When monoclinic Cu₂Ta₂O₇ [C2, monoclinic] is calculated with rSCAN (remark: doubtful: it includes the strain energy of another functional's geometry), the formation energy is -2.08 eV atom⁻¹.
When trigonal WSSe [P3̄m1, trigonal] ((0001) biaxial strain, ε = +2%) is calculated with GFN1-xTB (tight binding), the average electron effective mass is 0.61 m₀.